Computed values

compound	symmetry	theory	result
NaAg3Ge2S6	P1	MACE-MPA-0 (machine-learned potential)	formation energy -0.38 eV per atom
Cd	I4/mmm	PBEsol	density of states within about 0.2 eV of the Fermi level 0.298 states/eV per atom; mean Fermi velocity 14.59 10⁵ m/s
ordered Cd0.2Zn0.8S	R3m, no. 160	LDA	hole mass (harmonic mean over directions) 0.517 m_e
CuAu-type NaBi	-	PBEsol	volume 27.8 Å³ per atom